DFT results

Crystal, Symmetry, lab value, Functional, Result
Na₃Al₂As₃, "Cmcm, orthorhombic", -, r2SCAN + spin-orbit coupling, r2SCAN gap with the coupling 1.83 eV
cubic KClO₄, "F4̄3m, cubic", KClO4 (Pnma): band gap = 6.0 eV (approximate value), r2SCAN + spin-orbit coupling, r2SCAN gap with the coupling 6.04 eV
Sc₂Ag₄Zn₃, "Fmmm, orthorhombic", -, r²SCAN, plasma frequency 4.65 eV; rms Fermi velocity 5.13 ×10⁵ m/s; resistivity times mean free path 12.8 ×10⁻¹⁶ Ω m²; lowest plasma frequency 4.36 eV; highest plasma frequency 4.97 eV; resistivity times mean free path along best axis 11.4 ×10⁻¹⁶ Ω m²
C₄H₃O₂N₂I, "P2₁, monoclinic", -, HSE06, calculated least direct gap 4.14 eV; calculated band gap with spin-orbit coupling 3.99 eV; calculated least direct gap with spin-orbit coupling 4.04 eV
Hf6RhGa2, P-62m, -, r²SCAN, interband ε2 (3 eV) 16; interband ε2 (5 eV) 10
CuScTe2, R3m, -, r2SCAN+rVV10, "electrons per atom (filled shells, Cu 3d) 9.8; band centre from the valence band top (filled shells, Cu 3d) -2.95 eV; electrons per atom (filled shells, Sc 3d) 1.7; band centre from the valence band top (filled shells, Sc 3d) -2.87 eV; electrons per atom (filled shells, Te 5s) 1.8; band centre from the valence band top (filled shells, Te 5s) -11.75 eV"
CsCo₂As₂, "I4/mmm, tetragonal", -, r²SCAN, unscreened plasma energy of free electrons 3.01 eV; least unscreened plasma energy over polarisations 1.17 eV; lowest plasmon 13.41 eV; plasmonic quality −ε1/ε2 at 633 nm 0.08; sunlight absorbed by an opaque piece 59 %; daylight through a 10 nm film 41 %
Ni₃Pd₁₂Zn, "P4/mmm, tetragonal", -, r²SCAN, magnetisation 0.32 T; spin polarisation at Fermi level -53 %
AgV₂(P₂O₇)₂, "P1̄, triclinic", -, r2SCAN+U, volume 12.2 Å³ per atom
Y₂IrIn₈, "P4/mmm, tetragonal", -, r²SCAN, reflectance (450 nm) 63 %; reflectance (550 nm) 63 %; reflectance (633 nm) 62 %; reflectance (650 nm) 62 %
BaSrAuGe₃, "Fmmm, orthorhombic", -, r²SCAN, nearest neighbours (Au–Ge) 2.50 Å; nearest neighbours (Ge–Ge) 2.50 Å; nearest neighbours (Ba–Ge) 3.46 Å; nearest neighbours (Sr–Ge) 3.48 Å
K₂TeOF₄, "Cmcm, orthorhombic", -, r2SCAN shifted to the HSE06 gap, onset of direct absorption at 1 per μm 6.58 eV; calculated onset above band gap 0.12 eV; onset of direct absorption at 10 per μm 6.73 eV; direct absorption at 589 nm 0.00 per μm; efficiency of an ideal solar cell 0.5 μm thick by direct absorption 0.0 %
CaMg₂Zn, "Cmcm, orthorhombic", -, r²SCAN, interband ε2 (3 eV) 3.5; interband ε2 (5 eV) 2.9
Y₂Te₅, "Cmcm, orthorhombic", -, r2SCAN+rVV10, interband ε2 (3 eV) 9.0; interband ε2 (5 eV) 10
Al2CrCl8, Pca21, -, r2SCAN+U+rVV10, other spins edge below the valence band top 1.84 eV; other spins edge above the conduction band bottom 1.87 eV
Ba₈AsP₃Cl₄, "R3̄m, rhombohedral", -, r2SCAN+rVV10, energy above hull 1 meV/atom; cohesive energy 4.30 eV/atom; density 4.17 g/cm³
NH4V(NH3)O(PO4), P21, -, HSE06, calculated band gap 4.22 eV
Rb₃La₂PuTe₆, "C2/m, monoclinic", -, HSE06, calculated least direct gap 2.23 eV
Y₂Sc, "I4/mmm, tetragonal", -, r²SCAN, reflectance (450 nm) 47 %; reflectance (550 nm) 50 %; reflectance (633 nm) 49 %; reflectance (650 nm) 50 %
Ag₅Bi, "Cmmm, orthorhombic", -, r²SCAN, unscreened plasma energy of free electrons 6.15 eV; least unscreened plasma energy over polarisations 5.93 eV; plasmonic quality −ε1/ε2 at 633 nm 0.92; sunlight absorbed by an opaque piece 27 %; daylight through a 10 nm film 30 %; width of hyperbolic range 0.00 eV
Ta₁₄VW, "Cmmm, orthorhombic", -, r²SCAN, magnetic moment 0.00 μB per atom
Ca₂SiO₄, "C2/c, monoclinic", -, r2SCAN shifted to the HSE06 gap, onset of direct absorption at 1 per μm 6.74 eV; calculated onset above band gap 0.40 eV; onset of direct absorption at 10 per μm 7.48 eV; direct absorption at 589 nm 0.00 per μm; efficiency of an ideal solar cell 0.5 μm thick by direct absorption 0.0 %
Ga₂PaCl₈, "C2/m, monoclinic", -, r2SCAN+rVV10, volume 27.7 Å³ per atom
AgMgCrF₆, "P3̄1c, trigonal", -, r2SCAN+U, field gradient Vzz (Ag) -1.91 ×10²¹ V/m²; field gradient's asymmetry (Ag) 0.00; field gradient Vzz (Mg) 0.67 ×10²¹ V/m²; field gradient's asymmetry (Mg) 0.00; quadrupole coupling size (Mg) 3.22 MHz; highest NQR line (Mg) 0.965 MHz
BaLaNiS3, Cmcm, -, HSE06, sizes of the largest moments within atomic spheres (Ni) 0.92 μB
KLiNpCl6, P-31c, -, r2SCAN+rVV10, distance to the next valence band of its spin 0.00 eV; distance to the valence top of the other spin 1.19 eV
Cd(NH₃)₂S, "C2/c, monoclinic", -, r2SCAN+rVV10, mean Bader basin volume (Cd) 18.6 Å³; mean Bader basin volume (N) 15.5 Å³; mean Bader basin volume (H) 3.3 Å³; mean Bader basin volume (S) 31.0 Å³
BaSr₂CrO₅, "I4/mcm, tetragonal", -, r2SCAN+U, magnetic moment 0.00 μB per atom
NH₄FePO₄·H₂O, "Pc, monoclinic", -, HSE06, calculated least direct gap 4.06 eV
Na₂TlLaCl₆, "R3, rhombohedral", -, r2SCAN+rVV10, hole mass (in the ab plane) 4.5 m_e; hole mass (along c) 5.6 m_e
BiScSe3, R3m, -, r2SCAN shifted to the HSE06 gap + spin-orbit coupling, refractive index at 589 nm (across c) 4.07; refractive index at 589 nm (along c) 4.11
BiCoSe, "P2₁3, cubic", -, r2SCAN shifted to the HSE06 gap + spin-orbit coupling, refractive index at long wavelengths 5.15; electronic permittivity 26.5; refractive index at 589 nm 4.54; onset of direct absorption at 1 per μm 0.88 eV; calculated onset above band gap 0.17 eV; onset of direct absorption at 10 per μm 1.11 eV